r2SCAN+rVV10 predicts that a-Si-La-O-N (cation ratio Si:La = 93:7, N/(N+O) = 0.63) (remark: a learned potential made the glass; this method failed its lab check; its conductivities tend to be low) has a thermal conductivity (Allen-Feldman, 600 K) of 1.38 W m-1 K-1.